Calculated properties

slab model of the tetragonal HfO2 (001) surface (P42/nmc, free-standing, 4 cation layers), indexed on a 3.6 × 3.6 × 5.2 Å cell, in-plane lattice relaxed, with areas as cut, bare / r2SCAN+rVV10 (remark: this method missed its lab check; the film left that phase as it relaxed, and what it became depends on the search) / Δd_1,2/d_bulk (cation layers counted from the surface, average of both surfaces): -5.6 % / Δd_2,3/d_bulk (cation layers counted from the surface, average of both surfaces): 6.6 %
a free-standing (101) film of 8 cation layers cut from polar orthorhombic (Pca21) ZrO2, polar axis c, with 1 NH3 taken up on each face per 37 Å² cell / r2SCAN+rVV10 (remark: not checked against measurements; it may have no barrier to the lower form; only metastable) / percentage change from bulk in the separation of cation layers 1 and 2 (labelled from the positively polarised face): -16.5 % / percentage change from bulk in the separation of cation layers 2 and 3 (labelled from the positively polarised face): 13.0 % / percentage change from bulk in the separation of cation layers 3 and 4 (labelled from the positively polarised face): -5.8 % / percentage change from bulk in the separation of cation layers 4 and 5 (labelled from the positively polarised face): 2.4 % / percentage change from bulk in the separation of cation layers 5 and 6 (labelled from the positively polarised face): 0.3 % / percentage change from bulk in the separation of cation layers 6 and 7 (labelled from the positively polarised face): 6.7 %
substrate-free Hf0.5Zr0.5O2 film with a thickness of 5 cation layers, cut parallel to the (111) plane of the polar Pca21 crystal, polar axis c, Hf and Zr in alternate planes, with 6 H2O taken up on each face per 45 Å² cell / r2SCAN+rVV10 (remark: not checked against measurements) / percentage change from bulk in the separation of cation layers 1 and 2 (labelled from the positively polarised face): 0.8 % / percentage change from bulk in the separation of cation layers 2 and 3 (labelled from the positively polarised face): 0.6 % / percentage change from bulk in the separation of cation layers 3 and 4 (labelled from the positively polarised face): 0.5 % / percentage change from bulk in the separation of cation layers 4 and 5 (labelled from the positively polarised face): 0.3 %
free-standing (0001) film of 4 cation layers cut from hexagonal (P-3m1) La2O3, indexed on a 3.9 × 3.9 × 6.1 Å cell, 2×2 cell, with 3 H2O taken up on each face per 53 Å² cell / r2SCAN+rVV10 (remark: not checked against measurements; the film left that phase as it relaxed, and what it became depends on the search; the phase may yet survive in DFT) / Δd_1,2/d_bulk (cation layers counted from the surface, average of both surfaces): 13.8 % / Δd_2,3/d_bulk (cation layers counted from the surface, average of both surfaces): 1.3 %
substrate-free cubic CeO2 film (Fm-3m fluorite phase, (110) orientation, 8 cation layers), with 1 × (O replaced by 2 Cl) on each face per 42 Å² cell / r2SCAN+rVV10 (remark: not checked against measurements) / Δd_1,2/d_bulk (cation layers counted from the surface, average of both surfaces): -3.8 % / Δd_2,3/d_bulk (cation layers counted from the surface, average of both surfaces): 1.3 % / Δd_3,4/d_bulk (cation layers counted from the surface, average of both surfaces): -0.4 % / Δd_4,5/d_bulk (cation layers counted from the surface, average of both surfaces): 0.3 %